First-principles data

crystal  symmetry  system  functional  remark  result
InMgSrRb  F$\bar{4}$3m, cubic  -  HSE06  -  density of states within about 0.2 eV of the Fermi energy 0.804 states/eV per atom; average Fermi velocity 5.135 10⁵ m/s
GaTiSi  Cmcm, orthorhombic  +0.8% uniaxial strain parallel to [010]  r2SCAN+SOC  -  density of states within about 0.2 eV of the Fermi energy 0.492 states/eV per atom; strain energy 0.453 meV per atom; uniaxial tensile stress (negative in compression) 1.251 GPa
RhTa$_{5}$  P4/mmm, tetragonal  -  PBEsol  -  density of states within about 0.2 eV of the Fermi energy 0.807 states/eV per atom; shear modulus (VRH average) 66.11 GPa; polycrystalline Young's modulus (Hill) 180.6 GPa; stiffness matrix element C11 290.6 GPa; stiffness matrix element C12 215.6 GPa; stiffness matrix element C13 175.7 GPa
ordered Sn$_{0.5}$Ge$_{0.5}$P$_{0.5}$As$_{0.5}$  R3m, rhombohedral  -  r²SCAN  -  density of states within about 0.2 eV of the Fermi energy 0.351 states/eV per atom; average Fermi velocity 7.773 10⁵ m/s; intraband plasma frequency ω$_{p}$ (isotropic average) 5.016 eV; ab-plane unscreened plasma frequency 5.851 eV; ω$_{p}$ ∥ c 2.647 eV; (ρλ)_avg over directions 17.19 10⁻¹⁶ Ω m²
ZnPdCaGe  R3m, rhombohedral  -  HSE06  -  density of states within about 0.2 eV of the Fermi energy 0.368 states/eV per atom; average Fermi velocity 6.814 10⁵ m/s
NbHf$_{2}$Si  P4/mmm, tetragonal  lattice parameters set to Hf$_{2}$NbGa values  HSE06  -  density of states within about 0.2 eV of the Fermi energy 0.644 states/eV per atom; average Fermi velocity 3.970 10⁵ m/s
V$_{2}$TaC$_{2}$  R$\bar{3}$m, rhombohedral  -  TPSS  -  density of states within about 0.2 eV of the Fermi energy 0.524 states/eV per atom
Ga2Al2P3Bi  P3m1  -  PBEsol+D3  -  density of states within about 0.2 eV of the Fermi energy 0.147 states/eV per atom
HfMo2TiN2  Pm  on the lattice of HfZr2TiN2  HSE06  -  density of states within about 0.2 eV of the Fermi energy 0.507 states/eV per atom
orthorhombic osmium diboride  -  at a pressure of 6 GPa  r²SCAN  -  density of states within about 0.2 eV of the Fermi energy 0.184 states/eV per atom; intraband plasma frequency ω$_{p}$ (isotropic average) 4.676 eV; (ρλ)_avg over directions 15.42 10⁻¹⁶ Ω m²
CdSn$_{4}$SeTe$_{4}$  R3m, rhombohedral  lattice parameters set to Sn$_{4}$GeSeTe$_{4}$ values  PBEsol  -  density of states within about 0.2 eV of the Fermi energy 0.105 states/eV per atom
Ti2Li  I4/mmm  -  OFR2  -  density of states within about 0.2 eV of the Fermi energy 0.747 states/eV per atom; average Fermi velocity 3.052 10⁵ m/s
Ga$_{2}$ZnZr  P4/mmm, tetragonal  -  vdW-DF2  -  density of states within about 0.2 eV of the Fermi energy 0.336 states/eV per atom; average Fermi velocity 7.029 10⁵ m/s
PbGe  Imm2, orthorhombic  -  r²SCAN  -  density of states within about 0.2 eV of the Fermi energy 0.137 states/eV per atom
TaSi$_{2}$ (tantalum disilicide)  Cmcm, orthorhombic  -  HSE12s+SOC  -  density of states within about 0.2 eV of the Fermi energy 0.328 states/eV per atom
GaPtZr  P6$_{3}$/mmc, hexagonal  +1.5% strain along [11$\bar{2}$0], no Poisson relaxation  r²SCAN  -  density of states within about 0.2 eV of the Fermi energy 0.553 states/eV per atom; strain energy 3.599 meV per atom; uniaxial tensile stress (negative in compression) 4.352 GPa
CuZn$_{2}$  P4/nmm, tetragonal  -1.2% (001) biaxial strain  r²SCAN  -  density of states within about 0.2 eV of the Fermi energy 0.206 states/eV per atom; mean in-plane stress σ$_{∥}$ (positive = tensile) -0.733 GPa
Mo$_{6}$Ta$_{2}$Zr  P$\bar{3}$1m, trigonal  -  LAK  -  density of states within about 0.2 eV of the Fermi energy 0.687 states/eV per atom
Ca3Cu2  P-3m1  -  WC  -  density of states within about 0.2 eV of the Fermi energy 0.887 states/eV per atom
Ni$_{5}$Hf  Cmmm, orthorhombic  -1.5% (100) biaxial strain  r²SCAN  doubtful: the average over energy may be far from the value at the Fermi level itself, and can even change the other way  density of states within about 0.2 eV of the Fermi energy 0.989 states/eV per atom
AgZn$_{3}$Ba$_{2}$  R$\bar{3}$m, rhombohedral  -  rev-vdW-DF2  -  density of states within about 0.2 eV of the Fermi energy 0.926 states/eV per atom
Mn (manganese)  R$\bar{3}$m, rhombohedral  +1% (0001) biaxial strain  HSE06  doubtful: the cell may not be fully relaxed  density of states within about 0.2 eV of the Fermi energy 0.826 states/eV per atom; average Fermi velocity 3.790 10⁵ m/s; strain energy 5.259 meV per atom; mean in-plane stress σ$_{∥}$ (positive = tensile) 4.719 GPa
PtNb$_{2}$  I4/mcm, tetragonal  +1.6% (001) biaxial strain  r²SCAN  -  density of states within about 0.2 eV of the Fermi energy 0.860 states/eV per atom; strain energy 12.19 meV per atom; mean in-plane stress σ$_{∥}$ (positive = tensile) 6.791 GPa
ordered Sn$_{0.5}$Si$_{0.125}$Ge$_{0.375}$  Pmm2, orthorhombic  strained +6.75% in shear between [001] and [100]  r2SCAN+SOC  -  density of states within about 0.2 eV of the Fermi energy 0.090 states/eV per atom